r2SCAN predicts that VWO5 in Pmn2_1 has a longest distance from W to its first shell of neighbours of 2.153 Å.
r2SCAN gives Ta3WMo2 in Amm2 (-2.25% uniaxial strain along [010]) a longest distance from W to its first shell of neighbours of 2.830 Å and a mean transverse strain of 0.810 %.
PBE gives W3Ag in P2/m (+2% biaxial strain in the (010) plane) a longest distance from W to its first shell of neighbours of 3.457 Å and a strain normal to the (010) plane of -1.848 %.
r2SCAN gives Al2WMo in C2/m ((001) biaxial strain, ε = -2%) a longest distance from W to its first shell of neighbours of 3.304 Å and a strain normal to the (001) plane of 1.251 %.
r²SCAN+D3(BJ) predicts that W4S3Te5 in Pm (+1% uniaxial strain parallel to [010]) has a longest distance from W to its first shell of neighbours of 2.839 Å and a mean transverse strain of -0.277 %.
PBE predicts that Cr2WMoN4 in Cm (+2.4% biaxial strain in the (100) plane) has a longest distance from W to its first shell of neighbours of 2.171 Å and a strain normal to the (100) plane of -1.413 %.
PBEsol predicts that W2MoSi6 in C222 ((001) biaxial strain, ε = +3%) has a longest distance from W to its first shell of neighbours of 2.744 Å and a strain normal to the (001) plane of -1.794 %.
PBEsol gives NbW in Cmmm (+1.5% uniaxial strain parallel to [010]) a longest distance from W to its first shell of neighbours of 2.793 Å and a mean transverse strain of -0.540 %.
r2SCAN predicts that Ti2WGe6 in C222 ((001) biaxial strain, ε = -3%) has a longest distance from W to its first shell of neighbours of 2.744 Å and a strain normal to the (001) plane of 0.958 %.
PBE predicts that W2Co2CuAl3 in Pmmm ((100) biaxial strain, ε = -1.5%) has a longest distance from W to its first shell of neighbours of 2.709 Å and a strain normal to the (100) plane of 2.104 %.
PBE gives NbW6 in Fmmm (+1% uniaxial strain parallel to [001]) a longest distance from W to its first shell of neighbours of 3.262 Å and a mean transverse strain of -0.289 %.
PBEsol gives W2RhCo5 in Amm2 (+2% biaxial strain in the (100) plane) a longest distance from W to its first shell of neighbours of 2.715 Å and a strain normal to the (100) plane of -1.292 %.
rev-vdW-DF2 predicts that WMo2ReS8 in Pmm2 (+1.2% uniaxial strain parallel to [010]) has a longest distance from W to its first shell of neighbours of 2.413 Å and a mean transverse strain of -0.071 %.
PBE+D3(BJ) predicts that W3MoS8 in Pmm2 has a longest distance from W to its first shell of neighbours of 2.407 Å.
PBE gives TiWO5 in Cc ((100) biaxial strain, ε = +2.4%) a longest distance from W to its first shell of neighbours of 2.252 Å and a strain normal to the (100) plane of -1.123 %.
r2SCAN gives B19 WIr in Pmma a longest distance from W to its first shell of neighbours of 2.808 Å.
r2SCAN predicts that HfWO4 in Cmmm (-3% uniaxial strain along [001]) has a longest distance from W to its first shell of neighbours of 2.058 Å and a mean transverse strain of 1.102 %.
r²SCAN+D3(BJ) predicts that NbW3S8 in Cm (-2% uniaxial strain parallel to [010]) has a longest distance from W to its first shell of neighbours of 2.420 Å and a mean transverse strain of 0.369 %.
PBEsol predicts that VW4Ge3Si7 in Cm ((100) biaxial strain, ε = -3.6%) has a longest distance from W to its first shell of neighbours of 2.826 Å and a strain normal to the (100) plane of 1.489 %.
PBE gives W2GeSi3 in Amm2 (-2% uniaxial strain along [100]) a longest distance from W to its first shell of neighbours of 2.743 Å and a mean transverse strain of 0.311 %.
PBEsol gives NbWO4 in Cmmm (+3.6% biaxial strain in the (001) plane) a longest distance from W to its first shell of neighbours of 2.051 Å and a strain normal to the (001) plane of -2.167 %.
PBEsol gives NiWO4 in P2/c (+1.5% uniaxial strain parallel to [001]) a longest distance from W to its first shell of neighbours of 2.099 Å and a mean transverse strain of -0.472 %.
LDA gives WMoO6 in Imma (+3.6% uniaxial strain parallel to [001]) a longest distance from W to its first shell of neighbours of 1.887 Å and a mean transverse strain of -0.593 %.
PBE predicts that WMo2 in Fmmm ((001) biaxial strain, ε = -1.5%) has a longest distance from W to its first shell of neighbours of 2.761 Å and a strain normal to the (001) plane of 1.306 %.